Calculated properties

perovskite SrTiO3 with 1 Na for Sr and 1 F for O in 8 formula units, lowest arrangement found, stress-free, space group Cm, pseudocubic axes a ≤ b ≤ c; DFT (PBEsol) (remark: not checked against measurements; the cell is polar, so this may be a frozen ferroelectric's response; omits the quantum motion that keeps real SrTiO3 non-polar; includes local shifts around the defects); ionic polarization calculated from formal charges: 14.4 μC/cm2
rutile TiO2 with 1 Al for Ti and 1 Ta for Ti in 8 formula units, lowest arrangement found, stress-free, space group Cm, the ideal rutile cell's axes a ≤ b; r2SCAN+rVV10 (remark: not checked against measurements; the cell is polar, so this may be a frozen ferroelectric's response; undoped rutile TiO2 comes out much too soft; includes local shifts around the defects); ionic polarization calculated from formal charges: 6.6 μC/cm2
4-formula-unit SrTiO3 perovskite supercell with 1 Hf substituted for Ti, (001) thin film with in-plane lattice fixed to that of SrRuO3, P4 symmetry, pseudocubic notation with a ≤ b; r2SCAN+rVV10 (remark: not checked against measurements; functionals give different space groups; for one orientation of the dopants; the cell is polar, so this may be a frozen ferroelectric's response; omits the quantum motion that keeps real SrTiO3 non-polar; includes local shifts around the defects); ionic polarization calculated from formal charges: 9.4 μC/cm2
perovskite SrTiO3 supercell of 8 formula units with 2 Ti replaced by Sc and 1 O removed, lowest-energy configuration found, zero stress, space group P1, pseudocubic axes with a ≤ b ≤ c; r2SCAN+rVV10 (remark: not checked against measurements; the cell is polar, so this may be a frozen ferroelectric's response; omits the quantum motion that keeps real SrTiO3 non-polar; includes local shifts around the defects); ionic polarization calculated from formal charges: 6.2 μC/cm2
perovskite-type SrTiO3, (110) film at +0.5% biaxial strain, space group Cc, pseudocubic axes a ≤ b; DFT (PBEsol) (remark: not checked against measurements; functionals disagree on how polar it is; the cell is polar, so this may be a frozen ferroelectric's response; omits the quantum motion that keeps real SrTiO3 non-polar); ionic polarization calculated from formal charges: 15.6 μC/cm2
O-site co-substituted SrTiO3 perovskite (1 N + 1 F, 4-f.u. cell), unstressed, most stable arrangement identified, Pm space group, pseudo-cubic notation with a ≤ b ≤ c; DFT (LDA) (remark: not checked against measurements; functionals give different space groups; the cell is polar, so this may be a frozen ferroelectric's response; omits the quantum motion that keeps real SrTiO3 non-polar; includes local shifts around the defects); ionic polarization calculated from formal charges: 5.4 μC/cm2
perovskite-type CaTiO3, (001) film at +3% biaxial strain, space group Pmn21, pseudocubic axes a ≤ b; DFT (LDA) (remark: not checked against measurements; the cell is polar, so this may be a frozen ferroelectric's response); ionic polarization calculated from formal charges: 22.2 μC/cm2
rutile-phase TiO2 with 1 substitutional Ge on the Ti sublattice per 8-formula-unit supercell, monoclinic Cm structure, (110) film constrained to the RuO2 lattice, directions refer to the ideal rutile cell, taking a ≤ b; DFT (PBEsol) (remark: not checked against measurements; for one orientation of the dopants; the cell is polar, so this may be a frozen ferroelectric's response; undoped rutile TiO2 comes out much too soft; includes local shifts around the defects); ionic polarization calculated from formal charges: 9.4 μC/cm2